Calculated properties

| Crystal | System | Theory | Remark | Result |
|---|---|---|---|---|
| amorphous Al2O3 with 7.2×10¹⁴ OH/cm² | reaction O-H* + Mo(NtBu)2(NMe2)2 → O-Mo(NtBu)(NHtBu)(NMe2)2* (Mo(NtBu)2(NMe2)2 = bis(tert-butylimido)bis(dimethylamido)molybdenum), 10 Pa gas pressure, 2.22 nm² cell | transition-state theory on rev-vdW-DF2//r2SCAN+rVV10 | this method missed its lab check on sticking probabilities; a lower path may exist; a proton moves first, over the path's highest saddle; includes a surface proton's move; one patch of a glass that a learned potential made; the product can fall back, so it assumes a further step that takes 1 s; the product is barely a minimum; the slab has a lower form | log10 of the net rate per site in s⁻¹ at 150 °C, for this reaction in the absence of competing ones -5.3; log10 of the net rate per site in s⁻¹ at 250 °C, for this reaction in the absence of competing ones -8.2; log10 of the net rate per site in s⁻¹ at 350 °C, for this reaction in the absence of competing ones -10.2; log10 of the net rate per site in s⁻¹ at 450 °C, for this reaction in the absence of competing ones -11.6 |
| reaction Rh(C2H4)2(Cp)* → Rh(C2H4)(Cp)* + C2H4* on Si-terminated MnP-type RhSi(011) (axes b < a < c) | - | optB88-vdW//rev-vdW-DF2 | the same calculation in rev-vdW-DF2 missed its lab check | reaction barrier measured from the adsorbed reactant 0.45 eV; energy of the activated complex relative to the reactant in the gas phase -0.62 eV |